[PBEsol on HSE06 geometries] wurtzite GaN in P63mc, B on Ga's site next to interstitial N, charge 0, spin 1/2, about Cs symmetry, nucleus: Ga with 4 N at 1.91 to 2.01 Å, 2.41 Å from the atom with the most spin, mean of 2 alike: e²qQ/h for ⁶⁹Ga = 34.8 MHz, Voronoi spin population of the atom = 0.021 electrons
[DD-PBE0 on HSE06 geometries] InGaZnO4 in P2/m, vanadium (V, which isn't a vacancy) on Ga's site, Ga and Zn ordered in rows, charge +1, spin 1/2, about Cs symmetry, nucleus: Ga with 4 O at 1.85 to 1.87 Å, 3.23 Å from the atom with the most spin: e²qQ/h for ⁶⁹Ga = 6.67 MHz, Voronoi spin population of the atom = 0.000 electrons
[hybrid DFT (HSE06)] beta-gallium(III) oxide, O–O complex (O_i–O_i), charge -1, spin 1/2, about Ci symmetry, nucleus: Ga with 6 O at 1.92 to 2.08 Å, 4.4 Å from the atom with the most spin, mean of 2 alike (remark: this charge is never the stable one): e²qQ/h for ⁶⁹Ga = 10.8 MHz, electric field gradient asymmetry parameter = 0.66, Voronoi spin population of the atom = 0.001 electrons, PAW-sphere p spin population of the atom = 0.001 electrons, Nd↑ − Nd↓ in the atom's PAW sphere = 0.001 electrons